{"compound": "SrOsF6", "space_group": "R-3", "system": "on the lattice of BaOsF6", "method": "GGA-PBEsol", "remark": "doubtful: the cells may differ in a second way, such as a distortion that only some of them made, so their differences needn't come from the stated change", "mean distance from the Sr site to its 12 nearest neighbours [Å]": 2.794}